DFT results

Q: What does GGA-PBEsol give for AgCd₂AlTe₄ in I4̄2m, No. 121?
A: The hole mass (harmonic mean over directions) is 0.226 m_e, the shear modulus (Hill average) is 15.56 GPa, the Young's modulus (Hill average) is 41.90 GPa, the elastic constant C11 is 58.89 GPa, the elastic constant C12 is 38.60 GPa and the elastic constant C13 is 39.14 GPa.

Q: What does MS-PBEl give for Pb₂CdTeSe₂ in C2, No. 5?
A: The volume is 29 Å³ per atom.

Q: What does GGA-PBEsol give for LaTl₂BiSe₄ in P2/m, No. 10?
A: The electron effective mass is 0.18 electron masses.

Task: estimate the LDA result for O on the P site in a sheet of GeP (germanium phosphide) (site fraction 1/18) (remark: doubtful).
Answer: work function 4.9 eV